First-principles data

MgIn2SiO6 in P-6m2 by DFT (LDA) (remark: doubtful: it includes the strain energy of another functional's geometry) => formation energy -2.28 eV per atom
NbSi2 in Cmcm by DFT-PBEsol => formation energy -0.50 eV per atom [observed: NbSi2 (P6222): formation enthalpy = -32.1 kcal/mol (298 K)]